DFT results

Formula	Symmetry	Method	Cell volume per atom [Å³ per atom]
AgNaO₂	C2/m	SCAN	12.7
TiAuAgLi₂S₄	I222	GGA-PBEsol	20.1